crystal; system; functional; remark; surface stress f_xx (x along the 4.75 Å cell edge, tensile > 0) [N/m]; surface stress f_⊥ (perpendicular to the 4.75 Å cell edge, positive for tension) [N/m]; absolute in-plane shear surface stress parallel to the 4.75 Å cell edge [N/m]
a free-standing (0001) film of 8 cation layers cut from α (corundum, R-3c) Al2O3; indexed on a 4.8 × 4.8 × 13.0 Å cell, with 1 HF taken up on each face per 20 Å² cell; r2SCAN+rVV10; not checked against measurements; -3.10; -2.00; 0.43